Simulation summary

wurtzite-type ZnO(10-10), clean surface, reaction Zn* + CH3COOH(g) → Zn(CH3COO)* + H* (on O) at a top Zn atom (originally bonded to 3 O), cell area 1.34 nm²; rev-vdW-DF2//r²SCAN+rVV10 (remark: not checked against measurements); ligand-uptake reaction energy -2.08 eV
oxygen vacancy (V_O) in amorphous indium gallium zinc oxide with In:Ga:Zn = 4:1:1, 174-atom supercell, sample 7; DD-PBE0 + transition-state theory with r²SCAN prefactors (remark: a learned potential made the glass; not checked against measurements); log₁₀(D / cm² s⁻¹) in charge state +2 at 100 °C -21.3; log₁₀(D / cm² s⁻¹) in charge state +2 at 200 °C -17.2; log₁₀(D / cm² s⁻¹) in charge state +2 at 300 °C -14.6; log₁₀(D / cm² s⁻¹) in charge state +2 at 400 °C -12.8
InGaZnO<sub>4</sub> in the amorphous phase, In atom (bonded to 5 O; to 6 O without the defect; 2.47 Å from the defect) at an O vacancy (charge +2; the missing O was bonded to 1 In, 1 Ga and 1 Zn; nearest metals Ga at 2.3 Å, In at 2.5 Å, Zn at 2.7 Å, Ga at 2.7 Å and Ga at 3.2 Å); r2SCAN meta-GGA (remark: such values missed their lab check, which had only other elements; a learned potential made the glass); C_Q (e²qQ/h) of ¹¹⁵In -160 MHz; η (EFG) 0.84
Mo(110), with half a layer of O in threefold hollows (2×1), C atom (in C6H8Ru; bonded to 2 H and 2 C; one of 2 alike) of reacted (benzene)(1,3-cyclohexadiene)ruthenium (split into C6H8Ru (on Mo and O) and C6H6 (with no bond to the surface)), coverage 0.89 per nm²; PBEsol ΔSCF on r²SCAN+rVV10 geometries (remark: not checked against measurements; other products may be lower); core-level C 1s binding-energy shift (relative to C bonded to 2 H and 2 C in gaseous Ru(C6H6)(chd), after adding the adsorbate-free surface's work function) 0.12 eV
(0001) surface of β-Si<sub>3</sub>N<sub>4</sub> with OH and NH coverages of 6.0 and 6.0 nm⁻², ordered monolayer of the aminosilane C10H17NSi (O-H* + R-SiMe2(NMe2) → O-SiMe2R* + HNMe2, R = phenyl), 1-molecule cell, 2 molecules/nm²; BEEF-vdW on rev-vdW-DF2 geometries (remark: this kind of calculation missed its lab check; such changes were mostly too negative); coating-induced work function change Δφ from the vacuum level shift under flat-band conditions -1.10 eV
bare Cu(110), recoil ejection of Cu from the surface, kick along the outward normal to the Cu atom, which has 11 Cu-Cu bonds to the surface and lies 1.14 Å below the highest atom, 0.72 nm² cell at 0 K, one trajectory after a recoil of 5.978 eV; r²SCAN molecular dynamics; restoring force on Cu at 98.04 fs 1.56 eV/Å; restoring force on Cu at 120.01 fs 1.32 eV/Å; restoring force on Cu at 147.49 fs 1.01 eV/Å; restoring force on Cu at 175.93 fs 0.51 eV/Å; restoring force on Cu at 217.78 fs 0.13 eV/Å
gaseous thiophene, C atom (bonded to H and 2 C; one of 2 alike), free molecule; PBEsol ΔSCF on r²SCAN+rVV10 geometries; C 1s XPS binding energy on the vacuum scale with single-line experimental calibration 290.52 eV; C 1s BE shift from C with 4 bonded H neighbors in CH<sub>4</sub> vapor -0.32 eV
Si substituting for Ru at the Σ7 (321)[-111] symmetric tilt grain boundary in CsCl-type RuAl, solute concentration at the boundary of 1 atom/1.00 nm²; r2SCAN meta-GGA (remark: not checked against measurements; the host has moments that may be an artifact); effect of solute on work of separation, per solute atom, Rice-Wang (positive = cohesion-enhancing, negative = embrittling), ground-state solute site on either fracture surface -1.51 eV; ΔW<sub>sep</sub> per unit area with the solute on its preferred fracture surface, at the most stable site -0.24 J/m2; E<sub>seg</sub>^FS (substitutional in bulk RuAl → lowest-energy site on either fracture surface, negative = bound) -2.66 eV